DFT results

Compound & Symmetry & Case & Method & Calculated bandgap [eV] & lab value \\
\hline
ScHBrI & R3m & - & rVV10 & 2.11 & - \\
Sn2Si3Ge3 & Pm & +2% uniaxial strain along [001], other dimensions held & hybrid DFT (HSE06) & 0.40 & - \\
2H-tungsten diselenide & - & under biaxial strain of +4.5% in the (0001) plane & DFT (LDA) & 0.46 & unstrained WSe2 (layer-type, P63/mmc): band gap = 1.2 eV \\
cadmium iron silicide (Cd2Fe3Si) & R-3m & +2.4% biaxial strain parallel to (0001), zero out-of-plane strain & hybrid DFT (HSE06) & 0.00 & - \\
Au-Cu-In compound AuCu4In & P3m1 & - & OFR2 & 0.00 & - \\
strontium titanium fluoride (SrTiF5) & C2/c & pressurized to 3 GPa & evGW0@r2SCAN & 5.26 & - \\
Ta-Ti compound Ta3Ti5 & P4/mmm & - & hybrid DFT (HSE06) & 0.00 & - \\
lithium thioantimonate (Li3SbS4) & P-43m & +1% biaxial strain parallel to (001), zero out-of-plane strain & SCAN+rVV10 & 1.44 & - \\
hafnium ruthenium titanium oxide (HfRu2TiO8) & Cmm2 & same cell size and shape as HfZr2TiO8 & LAK & 0.00 & - \\
LiKSe6At2 & R3 & - & hybrid DFT (HSE06) & 1.71 & - \\
WC-type zirconium monosulfide & - & under biaxial strain of +1% in the (10-10) plane & GFN1-xTB (tight binding) & 0.00 & unstrained ZrS (NaCl type, Fm-3m): band gap = 0 eV (a metal, no gap) \\
IrPSe & P213 & - & HSEsol+SOC & 2.11 & - \\
TaWSe3S & Pm & -1.5% biaxial strain in the (001) plane & HISS+SOC & 0.00 & - \\
Mg-Zn-Zr-Rh compound MgZn3Zr4Rh4 & I4mm & -2.4% [001] uniaxial strain & hybrid DFT (HSE06) & 0.00 & - \\
Ti-Pb compound Ti5Pb & Cmmm & - & r2SCAN+SOC & 0.00 & - \\
barium vanadium oxide (Ba2V3O9) & P21 & ε = +2.25% along [001], all other strain components zero & hybrid DFT (HSE06) & 2.89 & - \\
scandium indium aluminum nitride (ScIn2AlN4) & Cmmm & - & DD-RSH-CAM & 2.09 & - \\
Cd3N2 & P-3m1 & - & LDA+SOC & 0.00 & - \\
niobium chromium carbide (Nb3CrC4) & Pm-3m & under biaxial strain of +1% in the (001) plane & hybrid DFT (HSE06) & 0.00 & - \\
LuH2Br & R-3m & - & rVV10 & 1.66 & - \\
Zn3S2Se & Imm2 & - & DFT (r2SCAN) & 2.31 & - \\
Mo3SnS2Se6 & P3m1 & - & DFT (PBEsol) & 0.00 & - \\
La3N2S & P-3m1 & - & hybrid DFT (HSE06) & 0.00 & - \\
AlIn2P2As & I-4m2 & under biaxial strain of -0.8% in the (001) plane & M06-SX & 1.85 & - \\
β-titanium tribromide & P63/mcm & pressurized to 2 GPa & r2SCAN+D3(BJ) & 0.00 & - \\
ordered Cd0.25Hg0.75Te & R3m & pressurized to 2 GPa & hybrid DFT (HSE06) & 0.33 & - \\
pyrite-type cadmium peroxide & - & - & hybrid DFT (HSE06) & 3.06 & - \\
Sc-Pd-Au-Sn compound ScPdAuSn & F-43m & - & hybrid DFT (HSE06) & 0.00 & - \\
phosphorus trioxide (P2O3) & Fdd2 & - & hybrid DFT (HSE06) & 5.40 & - \\
Sc-Co-Ni compound Sc5Co4Ni & P4/mmm & +2.4% [100] uniaxial strain & DFT (r2SCAN) & 0.00 & - \\
RbAgCl2 & P4/nmm & - & hybrid DFT (HSE06) & 3.42 & - \\
Na2YScTe4 & P2/m & - & DFT (r2SCAN) & 1.22 & - \\